Calculations on RhPdBi6 (#59) with r2SCAN meta-GGA yield a density ρ of 10.35 g/cm^3, an energy above the lowest-energy combination of other phases of 21 meV per atom, a cohesive energy Ec of 3.05 eV atom⁻¹ and a total DOS at the Fermi energy of 0.38 per eV per atom.